isolated Rh adatom at an In-alloyed A-type step edge on Rh(111) (In in alternate edge sites) by transition-state theory on PBEsol (remark: the same calculation in r2SCAN+rVV10 missed its lab check on barriers; the added element's arrangement is assumed) → periphery-diffusion hopping rate per path along the foot of the step at 25 °C 0.63 s⁻¹, periphery-diffusion hopping rate per path along the foot of the step at 100 °C 240 s⁻¹, periphery-diffusion hopping rate per path along the foot of the step at 250 °C 200000 s⁻¹, periphery-diffusion hopping rate per path along the foot of the step at 400 °C 8.5e+06 s⁻¹
a single Cu adatom at a close-packed step, with Mg in every second site of its edge, of Cu(100) by transition-state theory on r²SCAN+rVV10 (remark: this method missed its lab check on barriers; the search for paths was incomplete; the adatom is metastable, as it's lower once it enters or rearranges the surface; the added element's arrangement is assumed) → periphery-diffusion hopping rate per path along the foot of the step at 25 °C 450 s⁻¹, periphery-diffusion hopping rate per path along the foot of the step at 100 °C 45000 s⁻¹, periphery-diffusion hopping rate per path along the foot of the step at 250 °C 8.3e+06 s⁻¹, periphery-diffusion hopping rate per path along the foot of the step at 400 °C 1.5e+08 s⁻¹